Within r²SCAN+rVV10, the band of the antisymmetric Hf-O stretch of OH bonded to two Hf (one mode per cell) at the reacting site after the step O-H* + O-MoO2Cl* → (O)2MoO2* + HCl (earlier: MoO2Cl2 binds at O-H and loses Cl as HCl) on hydroxyl-covered monoclinic HfO2(001) with 7.6 bridged OH groups per nm² (in-plane cell area of 1.1 nm²) (remark: the product may have lower forms) is found to have a mean length of the stretching bonds of 2.045 Å and a Cartesian force constant between the bond's two atoms (along the bond) of 10.1 eV/Å². The reaction O-V(C5H5)* + H2O → O-V(OH)* + CpH (co-reactant's ligand exchange; following O-H* + VCp2 → O-V(C5H5)* + CpH; the grafted V is bonded to one O and one OH of the surface) on α-cristobalite SiO2(101) with 4.9 single silanols per nm² (1.63 nm² cell) was studied in transition-state theory on r²SCAN+rVV10 (remark: this method missed its lab check on barriers; a lower path may exist; the products lie above the transition state), where its log10 of the rate constant of crossing the barrier in s⁻¹ (from the adsorbed state, 400 °C) equals 4.5.